Calculated properties

Task: estimate the HSE06 result for Ge on Si's site near the interface of pseudomorphic Si0.5Ge0.5 on Si(001) (7.5 Å into the Si from interface 1, at a site bonded to 4 Si, Fermi level at the VBM of Si0.5Ge0.5, against Ge and Si) (remark: one site in one model; not checked against measurements).
Answer: formation energy (charge 0) 0.04 eV

Task: estimate the HSE06 result for Mo replacing Al near the interface of an amorphous Al2O3 layer on amorphous InGaZnO4 (0.6 Å into the amorphous Al2O3 from interface 2, at a site bonded to 4 O, Fermi level at the VBM of amorphous InGaZnO4, against bcc Mo and fcc Al) (remark: one site in one model; includes a wider rearrangement of the stack; not converged with the cell's size; a hybrid's energy for a metal is a doubtful reference; not checked against measurements).
Answer: formation energy (charge +2) -0.92 eV

Q: What does HSE06 give for an O vacancy near the interface of amorphous La2O3 on amorphous HfO2 (1.3 Å into the amorphous HfO2 from interface 1, at a site bonded to 3 Hf + 1 La, Fermi level at the VBM of amorphous La2O3, against O2 molecules) (remark: one site in one model; a nearby site is lower; a lower state of another sort isn't counted; includes a wider rearrangement of the stack; not checked against measurements)?
A: The formation energy (charge +1) is 3.01 eV.

Q: What does HSE06 (relaxed in HSE06) give for O_i defect in amorphous In-Ga oxide, cation ratio In:Ga = 1:5 (at a site where it rests at charge 0 as a peroxide ion, with O bonded to Ga at 1.86 Å, Ga at 2.35 Å, and O bonded to Ga at 2.04 Å, Ga at 2.19 Å, In at 2.32 Å, Fermi level at the conduction band minimum, against ½O2) (remark: a learned potential made the glass; not checked against measurements, and a related check on crystals missed; one site in one model; includes a lasting rearrangement of the glass)?
A: The formation energy (charge 0) is 0.84 eV, the formation energy (charge -1) is -0.10 eV and the formation energy (charge -2) is -1.96 eV.

Q: What does optB88-vdW//rev-vdW-DF2 give for cyclo-CH2CH2CH2CHCHCH adsorbed on the Si/Ti-terminated Ti5Si3(0001) surface (remark: the same calculation in rev-vdW-DF2 missed its lab check; the program warned about an electronic state)?
A: The formation energy (against CH4(g) and H2(g)) is 3.81 eV.

Task: estimate the HSE06 result for H interstitial near the nitrided SiO2–4H-SiC(11-20) interface (2.1 Å into the amorphous SiO2 from interface 1, bonded to 1 N at charge +1, bonded to 1 Si at charge -1, Fermi level at the VBM of 4H-SiC, against H2 molecules) (remark: one site in one model; its rebonding leaves an atom further out short of a bond; not checked against measurements).
Answer: formation energy (charge 0) 2.15 eV

Q: What does rev-vdW-DF2 give for C2H5/Ru(0001) precovered with dmbd at a density of 1.3 nm⁻² (1.59 nm² cell, dmbd: 2,3-dimethylbutadiene) (remark: this method missed its lab check on clean surfaces)?
A: The formation energy (against CH4(g) and H2(g)) is 0.91 eV.

Q: What does r2SCAN+rVV10//rev-vdW-DF2 give for Al(CH3)2 adsorbed on Al/Ir-terminated IrAl(110) precovered with 7.8 CH3 per nm² (1.02 nm² cell) (remark: the same calculation in rev-vdW-DF2 missed its lab check on clean surfaces; an adsorbed state may be short-lived)?
A: The formation energy (against Al(s), CH4(g) and H2(g)) is 0.90 eV and the change in adsorption energy from the clean surface (positive if weaker) is 1.54 eV.

Q: What does HISS give for N replacing O near the interface of an amorphous Al2O3 layer on amorphous InGa3Zn2O8 (1.8 Å into the amorphous Al2O3 from interface 1, at a site bonded to 2 Al + 1 Ga, Fermi level at the VBM of amorphous InGa3Zn2O8, against N2 molecules and O2 molecules) (remark: one site in one model; includes a wider rearrangement of the stack; not converged with the cell's size; not checked against measurements)?
A: The formation energy (charge +3) is -1.57 eV.

Task: estimate the r2SCAN result for interstitial-type O defect near the boundary of non-crystalline HfO2 on non-crystalline InGaZnO4 (0.7 Å into the amorphous InGaZnO4 from interface 2, bonded to 1 Hf + 1 In + 1 O at charge +1, bonded to 2 Hf + 1 In at charge -2, Fermi level at the VBM of amorphous InGaZnO4, against O2 molecules) (remark: one site in one model; not checked against measurements).
Answer: formation energy (charge +1) -0.65 eV, formation energy (charge 0) 0.07 eV and formation energy (charge -1) 1.84 eV

Q: What does r2SCAN give for a substitutional fluorine impurity (F_O) in amorphous InGaZnO4 prepared by melt quenching at 270 K/ps (at an O site originally bonded to Zn at 1.87 Å, Zn at 1.98 Å, In at 2.08 Å, In at 2.22 Å, Fermi level at the conduction band minimum, against ½F2 and ½O2) (remark: a learned potential made the glass; not checked against measurements; one site in one model)?
A: The formation energy (charge +1) is -1.41 eV.

Task: estimate the HISS result for a substitutional chlorine impurity (Cl_O) in amorphous In-Ga-Zn-O of composition In:Ga:Zn = 5:1:3 (at an O site originally bonded to Zn at 1.99 Å, In at 2.05 Å, In at 2.09 Å, Fermi level at the conduction band minimum, against ½Cl2 and ½O2) (remark: a learned potential made the glass; not checked against measurements; one site in one model; includes a lasting rearrangement of the glass).
Answer: formation energy (charge +1) 1.01 eV